Simulation summary

amorphous InGaZnO4 of low density (5.24 g/cm³), O atom (bonded to 1 In, 1 Ga and 2 Zn at 1.86 to 2.34 Å), defect-free, quenched sample 5 by r2SCAN (remark: such values missed their lab check; a learned potential made the glass) -> ¹⁷O quadrupole coupling constant (C_Q) 3.97 MHz, quadrupolar asymmetry 0.23